DFT results

We ran DFT-HSE06 on Ag3Mn3VS8 in R-3m and found that its largest spin moment on one atom is 3.948 μB.
We ran DFT-HSE06 on Cd₂Hg₂S₃Se in Pm (biaxially strained by -1.5% in the (010) plane) and found that its computed band gap is 1.01 eV.
When Sn₅C₂Si₃ in Imm2 is calculated with DFT-r2SCAN, the density is 5.071 g/cm³, the mean distance to the nearest neighbour is 2.395 Å, the lattice constant a is 3.851 Å, the lattice constant b is 4.048 Å, the lattice constant c is 29.49 Å and the mean distance from the C site to its 4 nearest neighbours is 2.203 Å.
We ran DFT-HSE06 on TlSbF6 in R-3 (on the lattice of TlUF6) and found that its computed band gap is 5.58 eV.